DFT (PBEsol) predicts that Zr at the Cu(111)/TiN(111) coincidence interface with Ti-terminated TiN (areal solute density 1/0.66 nm⁻², commensurate 4:3 surface cells, θ = 30°, ε(TiN) = -2.4%, -2.4%) (remark: not checked against measurements; an idealized interface, with no sites tried inside the TiN) has an energy change on moving the solute from a substitutional site in bulk Cu to the most stable segregation site of -0.11 eV.
r2SCAN-D4//ωB97X-D3(BJ) gives the reactant complex of the gas-phase ligand exchange Nb(N(CH3)2)5 + AlH3 → NbH(N(CH3)2)4 + AlH2(N(CH3)2) (multiplicity: singlet) (remark: not checked against measurements) a ΔH_298 with respect to the isolated reactants of -115.9 kJ/mol.
r2SCAN+rVV10//rev-vdW-DF2 predicts that the reaction Ru(cyclo[C(CH2CH2)CHCHCHCH])(EtCp)* → Ru(EtCp)* + cyclo[C(CH2CH2)CHCHCHCH]* on Ru(10-11) (remark: this method puts whole depositions too far uphill) has a reaction energy for separately adsorbed reactants and products of -0.84 eV.
r2SCAN ΔSCF predicts that an O atom (neighbours Ga at 1.92 Å (which has 4 O), Zn at 1.99 Å (4 O), Zn at 2.01 Å (4 O), Zn at 2.07 Å (4 O); 2.55 Å from the defect) at an O vacancy (charge +2; the missing O was bonded to 4 Zn; nearest metals Zn at 2.2 Å, Zn at 2.3 Å, Zn at 2.5 Å, Zn at 2.6 Å and Zn at 2.7 Å) in amorphous InGaZnO_x (In/Ga/Zn molar ratio 1/3/6) (remark: not checked against measurements; a learned potential made the glass; without the cell's charged background, about 0.2 eV higher per unit of positive charge) has an O 1s chemical shift in binding energy, referenced to the average of all O sites in the defect-free film of 0.62 eV.
RPBE gives the Si vacancy on Si/V-terminated C40 VSi2(0001) (ideal cut) (remark: the same calculation in r2SCAN missed its lab check on pure metals' adatoms; its lowest form is V vacancy plus V on Si's site; uses lower magnetic states in which it wasn't relaxed; this ideal face wouldn't be stable in equilibrium) a migration barrier E_m along the faster of two orthogonal in-plane axes of 0.44 eV, an activation energy of diffusion, formation plus migration (along the faster of two perpendicular surface axes, stoichiometric crystal at 300 °C) of 1.35 eV, a migration barrier counted from the lowest metastable state on its path (along the faster of two perpendicular surface axes) of 0.44 eV, a migration barrier E_m along the slower of two orthogonal in-plane axes of 0.83 eV, an activation energy of diffusion, formation plus migration (along the slower of two perpendicular surface axes, stoichiometric crystal at 300 °C) of 1.74 eV and a migration barrier counted from the lowest metastable state on its path (along the slower of two perpendicular surface axes) of 0.83 eV.
TASK on r2SCAN geometries predicts that InAs (F-43m) with Si on 6.25% of the In sites (1.1×10²¹ cm⁻³) (periodic array of neutral dopants, at the undoped r2SCAN+rVV10 lattice, no spin-orbit coupling) (remark: the same calculation in HSE06 missed its lab check) has a calculated doping-induced change in the separation of the host-like conduction and valence band edges of -0.121 eV.
transition-state theory on r2SCAN+rVV10 (no better than guessing on published processes) gives the initial uptake of tricarbonyl(cycloheptatriene)molybdenum after the inhibitor butanal (100 Pa; a layer with a one-molecule gap in each cell wherever it stays) on bare Mo(110) versus amorphous SiO2 with 4.1 OH per nm² (precursor at 10 Pa) (remark: this method missed its lab check on sticking probabilities; first steps on ideal surfaces, not a film's selectivity; one patch of a glass that a learned potential made; the slab has a lower form; this approach missed its lab check on selectivity; uptake on Mo(110) is rough; uptake on SiO2 may be too low) a log10 uptake rate on Mo(110) minus log10 uptake rate on SiO2 at 150 °C of -24.6.
optB88-vdW//rev-vdW-DF2 predicts that the elementary step cyclo[C(CCH2)CHCHCHCH]* → cyclo[C(CCH)CHCHCHCH]* + H* on the Al/Ir-terminated IrAl(110) surface (remark: not checked against measurements) has a reaction energy for separately adsorbed reactants and products of -0.07 eV.